Calculated properties

formula; symmetry; case; method; remark; result
charge-compensated W-doped monoclinic HfO2 (P21/c) with W on 12.5% of the metal sites and metal vacancies on 6.25% of the metal sites; -; zero stress, one Hf26W4O64 special quasirandom structure (SQS); DFT-LDA; not checked against measurements; average high-frequency dielectric constant ε_∞ 5.21
CH3CH(CH3)NCHCH3 adsorbed on Al-terminated theta-CuAl2(001); -; -; r2SCAN+rVV10//rev-vdW-DF2; the same calculation in rev-vdW-DF2 missed its lab check on binding energies; "harmonic free energy of adsorption at 10 Pa and 200 °C -0.93 eV; harmonic free energy of adsorption at 10 Pa and 300 °C -0.63 eV; harmonic free energy of adsorption at 10 Pa and 400 °C -0.33 eV"
diamond cubic Si; Fd-3m; Zn on Si's site, charge 0, spin 1, about C3v symmetry, nucleus: Si with 4 Si at 2.34 to 2.36 Å, 3.81 Å from the atom with the most spin, mean of 3 alike; PBEsol on HSE06 geometries; "the ground state is unsure; sensitive to the k-mesh; the isotropic part lacks core polarization"; "isotropic hyperfine interaction with the ²⁹Si nucleus -1.87 MHz; axial component b of the ²⁹Si hyperfine tensor (A∥ = a + 2b) -1.15 MHz"
low-density non-crystalline InGaZnO4 (mass density 5.24 g/cm³); -; "O atom (bonded to 3 In; 3.19 Å from the defect) at an O vacancy holding one H (charge +1; as H on metal; the missing O was bonded to 1 In, 1 Ga and 1 Zn; nearest metals Zn at 1.9 Å, In at 2.2 Å, Zn at 2.7 Å, Ga at 2.9 Å and In at 3.2 Å)"; HSE06 on r2SCAN geometries; "such values missed their lab check; a learned potential made the glass"; nuclear quadrupole coupling constant C_Q of ¹⁷O -5.18 MHz
bare (010) surface of NiSi (space group Pnma, b < a and b < c); -; "surface Si atom (bonded to 4 Ni and Si, and to W of the adsorbate; 0.2 Å above the adsorbate-free surface's top heavy atom) beside reacted WOCl4 (split into Cl3OW (on Ni and Si) and Cl (on Si)), at a coverage of 0.89/nm²"; RPBE ΔSCF on r2SCAN+rVV10 geometries; "its lab check passed, but had no case like this; the thin slab distorts; the surface is metastable, as it has a lower form; other products may be lower"; "binding energy E_b of the silicon 2p3/2 level with respect to the Fermi energy after calibration to one experimental line 98.89 eV; E_B(Si 2p3/2) − E_B(substrate Si 2p3/2) -0.79 eV"
thermal ALD of Ru on Ru(0001) from Ru(CO)5, then NH3; -; doses: 10 Pa for 2 s then 100 Pa for 10 s, with 5 s purges; a mean-field microkinetic model on optB88-vdW//rev-vdW-DF2 (worse than guessing on published processes); "this model missed its lab check; the model has no sink for the precursor's carbon, so any that stays limits growth; unlimited, CVD-like growth from an endless supply of gas, with solid C favoured"; "net growth per cycle of ruthenium at a deposition temperature of 200 °C 5600 atoms/nm²; net growth per cycle of ruthenium at a deposition temperature of 300 °C 140000 atoms/nm²"
vacant S site near the amorphous HfO2/monolayer MoS2 interface; -; 1.5 Å into the monolayer MoS2 from interface 2, at a site bonded to 3 Mo, Fermi level at the VBM of monolayer MoS2, against orthorhombic S8; HSE06+D3(BJ); "one site in one model; a broken-symmetry spin state; not checked against measurements"; ΔH_f (q = -1) 4.98 eV
orthorhombic ReTaSi; No. 46; r2SCAN cell and atomic positions, with b > a > c; HSE06 + Boltzmann transport with a constant mean free path; the same calculation in r2SCAN missed its lab check; "weak-field ordinary Hall coefficient at 295 K with the magnetic field along the a axis 3.52 ×10⁻¹⁰ m³/C; ordinary Hall coefficient R_0 at 295 K in a weak field parallel to b (negative for electron-like carriers) -11.8 ×10⁻¹⁰ m³/C; ordinary Hall coefficient R_0 in the low-field limit (T = 295 K, H ∥ c, negative for electrons) 1.88 ×10⁻¹⁰ m³/C; directional mean of the ordinary Hall coefficient for ω_cτ ≪ 1 at 295 K (R_H < 0 for electrons) -2.13 ×10⁻¹⁰ m³/C"
cubic iridium (Ir); No. 225; pulled along [100] under a steady isostatic pressure of 8 GPa, otherwise free to deform, stress and strain zeroed after pressurization; DFT (r2SCAN); "not checked against measurements; in r2SCAN an instability sets in before the peak"; "ideal tensile strength (first maximum of the true stress) 57.2 GPa; ε_eng at peak tensile stress 25 %"
gaseous SnMe4; -; name: tetramethyltin; ωB97X-D3(BJ); -; "central atom–ligand distance d(Sn–C) 2.137 Å; θ_min(C–Sn–C) 109 °; θ_max(C–Sn–C) 110 °"
α-quartz silica; No. 154; Cu–N defect pair (Cu_i–N_O), charge -1, spin 1/2, about C1 symmetry, nucleus: Cu with 1 N at 1.90 Å, 1 Si at 2.31 Å and 1 O at 2.36 Å, part of the defect and with the most spin; PBEsol on HSE06 geometries; this charge is never the stable one; local spin population from Voronoi analysis 0.310 electrons
gaseous SbOCl; -; name: chlorooxoantimony; binary-encounter-Bethe (BEB) theory on Hartree-Fock orbitals with an ωB97M-V threshold; not checked against measurements; "Maxwellian EII rate coefficient at kT_e = 2 eV 1.8e-16 m³/s; Maxwellian EII rate coefficient at kT_e = 3 eV 1.6e-15 m³/s; Maxwellian EII rate coefficient at kT_e = 5 eV 1.1e-14 m³/s; Maxwellian EII rate coefficient at kT_e = 10 eV 5.9e-14 m³/s"